First-principles data

Formula & Symmetry & Case & Functional & Remark & Isotropic hyperfine parameter a for ²⁷Al [MHz] & ²⁷Al anisotropic hyperfine constant b (A∥ = a + 2b) [MHz] \\
\hline
alpha-Al2O3 & R-3c & vacancy of Al, charge 0, spin 3/2, about C3 symmetry, nucleus: Al with 6 O at 1.85 to 1.97 Å, 4.0 Å from the atom with the most spin, mean of 3 alike & r²SCAN on HSE06 geometries & the ground state is unsure; the isotropic part lacks core polarization & 1.52 & 0.67 \\
wurtzite AlN & P63mc & As on Al's site, charge +1, spin 1/2, about Cs symmetry, nucleus: Al with 4 N at 1.88 to 1.90 Å, 7.71 Å from the atom with the most spin, mean of 2 alike & PBEsol on HSE06 geometries & this charge is never the stable one; rough, as it's sensitive to the k-mesh; the isotropic part lacks core polarization & 7.97 & 0.31 \\